## TaNiCu in P-6m2
DFT-r2SCAN results
formation energy: -0.08 eV per atom

## InGaAl3Sb5(11-20) surface in R3m, thickness t = 8.8 Å
HISS results
remark: doubtful: it includes the strain energy of another functional's geometry
surface energy: 0.60 J/m²

## NaLiMn2Cl6 in R3
WC results
mean electron effective mass: 2.83 electron masses

## KRhTe2 in P-3m1, (10-10) surface, 7.1 Å film
TM results
work function: 4.14 eV

## tetragonal silver indium disulfide, tantalum-for-silver substitution, 1-in-10 replacement
DFT-PBEsol results
substitution energy: 2.03 eV

## KNiCl3 in C2/m
DFT-PBEsol results
net magnetic moment: 0.40 μB per atom

## copper dioxide (CuO2) in R-3m, two-dimensional crystal, number of layers: 4
r2SCAN+D3(BJ) results
work function: 7.85 eV

## Rb2MnCl4 in I4/mmm, I substituting for Cl (next to 1 Mn), 1 in 16
DFT-PBEsol results
net spin moment of the cell: 0.000 μB
largest spin moment on one atom: 4.332 μB

## Sc2Ge in P4/nmm
optB88-vdW results
density of states within about 0.4 eV of the Fermi level: 0.909 states/eV per atom

## TeSe2 in C2, two-dimensional crystal, number of layers: 5
r2SCAN+D3(BJ) results
electron affinity: 4.08 eV

## MgLaNO in Pca21
r2SCAN+D3(BJ)-ATM results
volume: 15.5 Å³ per atom

## SrAuBi in P6_3/mmc, neutral gold vacancy defect, 24-atom cell, chemical potentials of the pure elements
DFT-r2SCAN results
remark: doubtful
formation energy: 0.53 eV

## AgLiCdSiSe2S2 in P1
MGGAC results
onset of strong absorption (10 per μm): 3.744 eV
reflectance at 589 nm: 16.45 %
refractive index at 589 nm: 2.365
extinction coefficient at 589 nm: 0.000
refractive index at 193 nm: 2.297
extinction coefficient at 193 nm: 1.325

## Fe7Ni2, (0001) film, about 7 Å thick ({111} on the underlying cubic axes), with Ru for the outermost Fe
PBEsol+DMFT results
largest lasting moment of a d shell in the paramagnet: 1.934 μB
largest instantaneous moment of a d shell: 2.440 μB

## SrAg2Al2(100) surface in I4/mmm, thickness t = 6.5 Å
SCAN+rVV10 results
density of states within about 0.2 eV of the Fermi level: 0.445 states/eV per atom

## lanthanum zinc titanate (La2ZnTiO6) in P2_1/c
DFT-HSE06 results
formation energy: -3.12 eV per atom